Relaxed structures from a DFT study of AlH(CH3) adsorbed on Al-terminated γ-TiAl(110) precovered with 17.5 F per nm²

They can include metastable forms and reference structures, such as a clean host or a free molecule. Learned potentials proposed many of the starting structures, and made any amorphous part.

A slab (Al49CF24H4Ti36), relaxed in rev-vdW-DF2 with the first 48 atoms held:
114
Lattice="12.1905 0 0 -4.0635 11.2331 0 0 0 27.5" pbc="T T F"
Al 0 1.404 6
Al 4.064 1.404 6
Al 8.127 1.404 6
Al 0 4.212 6
Al 4.064 4.212 6
Al 8.127 4.212 6
Al 0 7.021 6
Al 4.064 7.021 6
Al 8.127 7.021 6
Al 0 9.829 6
Al 4.064 9.829 6
Al 8.127 9.829 6
Ti 2.032 0 7.404
Ti 6.095 0 7.404
Ti 10.159 0 7.404
Ti 2.032 2.808 7.404
Ti 6.095 2.808 7.404
Ti 10.159 2.808 7.404
Ti -2.032 5.617 7.404
Ti 2.032 5.617 7.404
Ti 6.095 5.617 7.404
Ti -2.032 8.425 7.404
Ti 2.032 8.425 7.404
Ti 6.095 8.425 7.404
Al 0 1.404 8.808
Al 4.064 1.404 8.808
Al 8.127 1.404 8.808
Al 0 4.212 8.808
Al 4.064 4.212 8.808
Al 8.127 4.212 8.808
Al 0 7.021 8.808
Al 4.064 7.021 8.808
Al 8.127 7.021 8.808
Al 0 9.829 8.808
Al 4.064 9.829 8.808
Al 8.127 9.829 8.808
Ti 2.032 0 10.212
Ti 6.095 0 10.212
Ti 10.159 0 10.212
Ti 2.032 2.808 10.212
Ti 6.095 2.808 10.212
Ti 10.159 2.808 10.212
Ti -2.032 5.617 10.212
Ti 2.032 5.617 10.212
Ti 6.095 5.617 10.212
Ti -2.032 8.425 10.212
Ti 2.032 8.425 10.212
Ti 6.095 8.425 10.212
Al 8.158 1.42 11.547
Al -0.056 1.401 11.596
Al 4.096 1.417 11.623
Al -0.038 4.218 11.602
Al 8.157 4.244 11.566
Al 0.013 6.985 11.633
Al 4.065 7.008 11.633
Al 8.137 7.057 11.648
Al 0.032 9.826 11.607
Al 4.049 9.815 11.602
Al 8.089 9.84 11.586
Al 4.088 4.185 11.656
Ti 6.223 0.082 12.889
Ti 6.154 5.565 12.939
Ti 2.027 8.418 12.918
Ti 6.061 8.445 12.887
Ti 1.956 2.784 13.038
Ti 6.307 2.825 13.027
Ti 10.098 2.84 12.97
Ti 10.077 5.656 13.02
Ti -1.841 8.408 13.047
Ti 5.951 11.226 13.019
Ti -1.862 11.198 13.058
Ti 2.27 5.622 13.159
Al 4.075 1.465 14.257
F -2.987 9.808 14.254
F 1.106 1.318 14.363
Al 4.083 4.01 14.366
F 1.131 4.277 14.38
F 6.821 1.409 14.543
F 1.798 9.903 14.462
F 6.863 4.301 14.555
F 5.842 7.021 14.592
F 1.409 7.132 14.566
Al -0.019 10.059 14.806
Al 4.061 6.716 14.903
Al 7.463 9.797 15.045
Al 11.524 1.363 15.123
Al -0.62 4.293 15.136
Al 4.746 9.931 15.06
Al 8.616 1.375 15.179
Al 8.664 4.249 15.181
Al 9.08 6.964 15.249
Al -0.383 7.296 15.207
F 3.74 8.458 15.384
F 4.404 0.381 15.782
F 8.059 8.301 15.85
F -0.017 2.808 16.022
F 0.043 5.733 16.058
F 0.212 8.796 16.134
F 3.897 11.119 16.122
F 8.085 11.142 16.083
F 8.067 2.827 16.155
F 4.536 3.897 16.2
F 8.12 5.732 16.162
F 10.092 1.353 16.312
F 10.155 4.277 16.322
F 6.008 9.551 16.279
F -1.834 7.317 16.456
F 4.252 6.404 16.683
Al 4.238 4.871 17.703
H 2.721 4.641 18.099
H 6.708 5.195 18.305
C 5.813 4.837 18.835
H 6.028 3.816 19.187
H 5.685 5.464 19.73

A slab (Al49CF24H4Ti36), relaxed in rev-vdW-DF2 with the first 48 atoms held:
114
Lattice="12.1905 0 0 -4.0635 11.2331 0 0 0 27.5" pbc="T T F"
Al 0 1.404 6
Al 4.064 1.404 6
Al 8.127 1.404 6
Al 0 4.212 6
Al 4.064 4.212 6
Al 8.127 4.212 6
Al 0 7.021 6
Al 4.064 7.021 6
Al 8.127 7.021 6
Al 0 9.829 6
Al 4.064 9.829 6
Al 8.127 9.829 6
Ti 2.032 0 7.404
Ti 6.095 0 7.404
Ti 10.159 0 7.404
Ti 2.032 2.808 7.404
Ti 6.095 2.808 7.404
Ti 10.159 2.808 7.404
Ti -2.032 5.617 7.404
Ti 2.032 5.617 7.404
Ti 6.095 5.617 7.404
Ti -2.032 8.425 7.404
Ti 2.032 8.425 7.404
Ti 6.095 8.425 7.404
Al 0 1.404 8.808
Al 4.064 1.404 8.808
Al 8.127 1.404 8.808
Al 0 4.212 8.808
Al 4.064 4.212 8.808
Al 8.127 4.212 8.808
Al 0 7.021 8.808
Al 4.064 7.021 8.808
Al 8.127 7.021 8.808
Al 0 9.829 8.808
Al 4.064 9.829 8.808
Al 8.127 9.829 8.808
Ti 2.032 0 10.212
Ti 6.095 0 10.212
Ti 10.159 0 10.212
Ti 2.032 2.808 10.212
Ti 6.095 2.808 10.212
Ti 10.159 2.808 10.212
Ti -2.032 5.617 10.212
Ti 2.032 5.617 10.212
Ti 6.095 5.617 10.212
Ti -2.032 8.425 10.212
Ti 2.032 8.425 10.212
Ti 6.095 8.425 10.212
Al 0.015 1.4 11.602
Al 4.055 1.39 11.601
Al 8.155 1.43 11.613
Al 0.008 4.228 11.602
Al 4.049 4.218 11.602
Al 8.099 4.186 11.612
Al 8.12 6.999 11.644
Al 4.071 9.85 11.648
Al 0.002 7.021 11.654
Al 4.061 7.031 11.654
Al -0.004 9.829 11.654
Al 8.13 9.821 11.651
Ti 2.032 2.809 12.843
Ti 2.008 0.015 12.907
Ti 6.085 0.031 12.929
Ti 2.057 5.606 12.909
Ti 10.167 5.586 12.928
Ti -2.063 8.394 12.941
Ti 2.059 8.456 12.943
Ti 10.173 0.059 12.961
Ti 5.896 2.826 13.046
Ti 10.36 2.789 13.047
Ti 6.081 5.556 12.961
Ti 6.103 8.426 13.101
F 6.86 1.328 14.425
F 9.393 4.287 14.423
F 2.256 1.451 14.53
F 1.805 4.169 14.53
F -1.885 7.007 14.595
Al -0.041 6.983 14.575
F 1.813 6.963 14.631
Al 4.363 6.995 14.561
F 1.877 9.844 14.596
Al 7.834 9.845 14.575
F -1.826 9.888 14.63
Al 0.031 9.869 14.575
Al 4.073 1.649 14.712
Al -0.011 3.97 14.713
Al 8.651 1.29 15.033
Al 7.602 4.325 15.034
Al 11.399 1.441 15.192
Al 4.853 4.18 15.19
Al 7.186 7.262 15.27
Al 5.008 9.586 15.264
F 4.149 0.089 15.713
F -0.094 5.529 15.713
F -0.005 8.426 15.728
F 3.919 5.636 15.777
F 3.829 8.258 15.835
F -3.92 11.218 15.771
F 8.128 2.808 15.9
F 8.179 5.845 15.865
F 8.35 8.592 15.862
F 4.012 11.001 15.862
F 0.189 2.74 16.101
F 3.873 2.881 16.098
F 10.059 1.318 16.385
F 6.194 4.294 16.384
F 6.381 7.185 16.936
F 5.793 9.649 16.941
Al 6.089 8.415 18.256
H 3.63 7.7 18.464
H 7.482 8.769 18.915
C 4.429 7.982 19.166
H 4.061 8.833 19.761
H 4.565 7.143 19.867

A slab (Al49CF24H4Ti36), relaxed in rev-vdW-DF2 with the first 48 atoms held:
114
Lattice="12.1905 0 0 -4.0635 11.2331 0 0 0 27.5" pbc="T T F"
Al 0 1.404 6
Al 4.064 1.404 6
Al 8.127 1.404 6
Al 0 4.212 6
Al 4.064 4.212 6
Al 8.127 4.212 6
Al 0 7.021 6
Al 4.064 7.021 6
Al 8.127 7.021 6
Al 0 9.829 6
Al 4.064 9.829 6
Al 8.127 9.829 6
Ti 2.032 0 7.404
Ti 6.095 0 7.404
Ti 10.159 0 7.404
Ti 2.032 2.808 7.404
Ti 6.095 2.808 7.404
Ti 10.159 2.808 7.404
Ti -2.032 5.617 7.404
Ti 2.032 5.617 7.404
Ti 6.095 5.617 7.404
Ti -2.032 8.425 7.404
Ti 2.032 8.425 7.404
Ti 6.095 8.425 7.404
Al 0 1.404 8.808
Al 4.064 1.404 8.808
Al 8.127 1.404 8.808
Al 0 4.212 8.808
Al 4.064 4.212 8.808
Al 8.127 4.212 8.808
Al 0 7.021 8.808
Al 4.064 7.021 8.808
Al 8.127 7.021 8.808
Al 0 9.829 8.808
Al 4.064 9.829 8.808
Al 8.127 9.829 8.808
Ti 2.032 0 10.212
Ti 6.095 0 10.212
Ti 10.159 0 10.212
Ti 2.032 2.808 10.212
Ti 6.095 2.808 10.212
Ti 10.159 2.808 10.212
Ti -2.032 5.617 10.212
Ti 2.032 5.617 10.212
Ti 6.095 5.617 10.212
Ti -2.032 8.425 10.212
Ti 2.032 8.425 10.212
Ti 6.095 8.425 10.212
Al 0.005 1.379 11.58
Al 8.17 1.432 11.628
Al -0.005 4.243 11.614
Al 4.064 4.212 11.637
Al 4.09 7.001 11.625
Al 8.097 7.02 11.62
Al 4.098 9.848 11.601
Al 8.085 9.819 11.59
Al 4.059 1.378 11.652
Al 8.099 4.179 11.669
Al -0.003 7.049 11.659
Al 0 9.842 11.663
Ti 6.181 0.004 12.9
Ti 1.998 2.799 12.85
Ti 2.048 5.612 12.9
Ti 10.102 5.641 12.88
Ti 2.148 8.448 12.9
Ti -2.142 8.49 12.948
Ti -2.149 11.209 12.942
Ti 10.375 2.729 13.032
Ti 6.124 11.217 13.044
Ti 5.909 2.825 13.099
Ti 6.168 5.618 13.083
Ti 6.008 8.43 13.066
Al -0.105 7.013 14.444
Al 0.099 9.857 14.416
F 6.811 1.251 14.473
F 2.195 1.436 14.548
F 1.869 4.185 14.543
F 9.749 4.321 14.534
F -1.934 7.039 14.562
F 2.341 7.031 14.585
F 1.941 9.838 14.568
F -2.648 9.863 14.606
Al 4.02 1.642 14.7
Al 0.053 4.023 14.674
Al 7.897 4.383 14.677
Al 4.239 7.059 14.686
Al 8.605 1.313 15.061
Al 7.711 9.875 15.1
Al 11.37 1.528 15.272
Al 7.127 6.916 15.344
Al 4.948 9.692 15.259
Al 4.982 4.103 15.358
F 4.083 0.023 15.622
F -0.03 5.609 15.637
F 0.02 8.428 15.623
F 8.031 2.919 15.766
F 3.981 5.578 15.784
F 8.192 8.277 15.906
F 0.095 0.17 16.049
F 8.226 5.599 16.037
F 4.009 8.331 16.047
F 4.029 11.06 16.04
F 3.835 2.804 16.116
F 0.095 2.913 16.143
F 9.974 1.523 16.409
F 6.301 9.786 16.447
F 5.803 4.25 16.997
F 6.25 6.858 16.97
Al 5.956 5.584 18.259
H 8.411 4.933 18.659
H 4.502 5.855 18.815
C 7.576 5.281 19.285
H 7.907 6.203 19.79
H 7.416 4.53 20.074

A slab (Al49CF24H4Ti36), relaxed in rev-vdW-DF2 with the first 48 atoms held:
114
Lattice="12.1905 0 0 -4.0635 11.2331 0 0 0 27.5" pbc="T T F"
Al 0 1.404 6
Al 4.064 1.404 6
Al 8.127 1.404 6
Al 0 4.212 6
Al 4.064 4.212 6
Al 8.127 4.212 6
Al 0 7.021 6
Al 4.064 7.021 6
Al 8.127 7.021 6
Al 0 9.829 6
Al 4.064 9.829 6
Al 8.127 9.829 6
Ti 2.032 0 7.404
Ti 6.095 0 7.404
Ti 10.159 0 7.404
Ti 2.032 2.808 7.404
Ti 6.095 2.808 7.404
Ti 10.159 2.808 7.404
Ti -2.032 5.617 7.404
Ti 2.032 5.617 7.404
Ti 6.095 5.617 7.404
Ti -2.032 8.425 7.404
Ti 2.032 8.425 7.404
Ti 6.095 8.425 7.404
Al 0 1.404 8.808
Al 4.064 1.404 8.808
Al 8.127 1.404 8.808
Al 0 4.212 8.808
Al 4.064 4.212 8.808
Al 8.127 4.212 8.808
Al 0 7.021 8.808
Al 4.064 7.021 8.808
Al 8.127 7.021 8.808
Al 0 9.829 8.808
Al 4.064 9.829 8.808
Al 8.127 9.829 8.808
Ti 2.032 0 10.212
Ti 6.095 0 10.212
Ti 10.159 0 10.212
Ti 2.032 2.808 10.212
Ti 6.095 2.808 10.212
Ti 10.159 2.808 10.212
Ti -2.032 5.617 10.212
Ti 2.032 5.617 10.212
Ti 6.095 5.617 10.212
Ti -2.032 8.425 10.212
Ti 2.032 8.425 10.212
Ti 6.095 8.425 10.212
Al 0.005 1.379 11.579
Al 8.17 1.432 11.628
Al -0.005 4.244 11.614
Al 4.064 4.212 11.636
Al 4.09 7.001 11.624
Al 8.097 7.02 11.62
Al 4.098 9.848 11.601
Al 8.085 9.819 11.59
Al 4.059 1.379 11.651
Al 8.099 4.179 11.67
Al -0.003 7.049 11.659
Al 0 9.841 11.663
Ti 6.18 0.004 12.9
Ti 1.998 2.799 12.85
Ti 2.048 5.612 12.9
Ti 10.102 5.641 12.88
Ti 2.148 8.448 12.9
Ti -2.142 8.49 12.948
Ti -2.149 11.209 12.942
Ti 10.375 2.729 13.032
Ti 6.124 11.217 13.044
Ti 5.908 2.825 13.098
Ti 6.167 5.619 13.083
Ti 6.008 8.43 13.066
Al -0.105 7.013 14.444
Al 0.099 9.857 14.416
F 6.812 1.252 14.472
F 2.194 1.436 14.548
F 1.869 4.186 14.543
F 9.749 4.321 14.534
F -1.934 7.039 14.562
F 2.342 7.031 14.585
F 1.941 9.838 14.569
F -2.648 9.863 14.606
Al 4.02 1.642 14.7
Al 0.053 4.024 14.674
Al 7.897 4.384 14.677
Al 4.239 7.059 14.687
Al 8.604 1.314 15.061
Al 7.711 9.875 15.1
Al 11.37 1.529 15.272
Al 7.125 6.915 15.346
Al 4.948 9.693 15.26
Al 4.981 4.103 15.357
F 4.083 0.023 15.623
F -0.03 5.61 15.637
F 0.02 8.428 15.623
F 8.031 2.92 15.765
F 3.98 5.579 15.785
F 8.191 8.277 15.906
F 0.095 0.17 16.049
F 8.225 5.598 16.038
F 4.01 8.331 16.048
F 4.029 11.061 16.04
F 3.834 2.804 16.116
F 0.096 2.913 16.143
F 9.974 1.524 16.409
F 6.301 9.786 16.447
F 5.802 4.25 16.995
F 6.25 6.858 16.973
Al 5.95 5.583 18.259
H 8.414 4.973 18.665
H 4.493 5.855 18.809
C 7.563 5.272 19.294
H 7.864 6.177 19.846
H 7.409 4.481 20.044

A slab (Al48F24Ti36), relaxed in rev-vdW-DF2 with the first 48 atoms held:
108
Lattice="12.1905 0 0 -4.0635 11.2331 0 0 0 27.5" pbc="T T F"
Al 0 1.404 6
Al 4.064 1.404 6
Al 8.127 1.404 6
Al 0 4.212 6
Al 4.064 4.212 6
Al 8.127 4.212 6
Al 0 7.021 6
Al 4.064 7.021 6
Al 8.127 7.021 6
Al 0 9.829 6
Al 4.064 9.829 6
Al 8.127 9.829 6
Ti 2.032 0 7.404
Ti 6.095 0 7.404
Ti 10.159 0 7.404
Ti 2.032 2.808 7.404
Ti 6.095 2.808 7.404
Ti 10.159 2.808 7.404
Ti -2.032 5.617 7.404
Ti 2.032 5.617 7.404
Ti 6.095 5.617 7.404
Ti -2.032 8.425 7.404
Ti 2.032 8.425 7.404
Ti 6.095 8.425 7.404
Al 0 1.404 8.808
Al 4.064 1.404 8.808
Al 8.127 1.404 8.808
Al 0 4.212 8.808
Al 4.064 4.212 8.808
Al 8.127 4.212 8.808
Al 0 7.021 8.808
Al 4.064 7.021 8.808
Al 8.127 7.021 8.808
Al 0 9.829 8.808
Al 4.064 9.829 8.808
Al 8.127 9.829 8.808
Ti 2.032 0 10.212
Ti 6.095 0 10.212
Ti 10.159 0 10.212
Ti 2.032 2.808 10.212
Ti 6.095 2.808 10.212
Ti 10.159 2.808 10.212
Ti -2.032 5.617 10.212
Ti 2.032 5.617 10.212
Ti 6.095 5.617 10.212
Ti -2.032 8.425 10.212
Ti 2.032 8.425 10.212
Ti 6.095 8.425 10.212
Al 0.008 1.395 11.609
Al 4.058 1.383 11.614
Al 8.159 1.433 11.617
Al 0.006 4.233 11.614
Al 4.056 4.222 11.61
Al 8.095 4.184 11.617
Al 4.066 7.024 11.626
Al 8.124 7.008 11.625
Al 4.067 9.842 11.625
Al 8.125 9.826 11.625
Al 0.001 7.02 11.654
Al 0 9.83 11.654
Ti 2.031 2.808 12.844
Ti 1.986 0.001 12.908
Ti 6.111 0.012 12.926
Ti 2.077 5.615 12.908
Ti 10.142 5.605 12.926
Ti -2.068 8.412 12.933
Ti 2.068 8.438 12.933
Ti 10.129 0.01 13.03
Ti 6.126 5.606 13.03
Ti 6.096 8.425 12.999
Ti 5.895 2.834 13.051
Ti 10.36 2.782 13.051
F 6.856 1.33 14.421
F 9.399 4.287 14.42
F 2.245 1.439 14.524
F 1.819 4.177 14.524
F -1.888 7.013 14.598
Al -0.031 6.986 14.556
F 1.824 6.975 14.593
F 1.888 9.837 14.599
F -1.824 9.874 14.593
Al 0.031 9.864 14.556
Al 4.065 1.627 14.693
Al -0.001 3.988 14.693
Al 4.742 6.971 15.038
Al 7.45 9.879 15.038
Al 8.651 1.288 15.083
Al 7.604 4.329 15.083
Al 7.387 7.054 15.123
Al 4.805 9.795 15.123
Al 11.403 1.499 15.212
Al 4.852 4.118 15.212
F 4.146 0.072 15.696
F -0.083 5.544 15.694
F 0 8.425 15.709
F 3.863 8.377 15.825
F 8.328 8.472 15.825
F 0.171 0.052 15.851
F 8.128 2.808 15.916
F 3.893 5.564 15.851
F 0.205 2.792 16.105
F 3.859 2.825 16.104
F 8.257 5.758 16.063
F 3.934 11.091 16.062
F 10.079 1.401 16.414
F 6.176 4.215 16.414
F 6.03 7.056 16.379
F 6.161 9.793 16.379
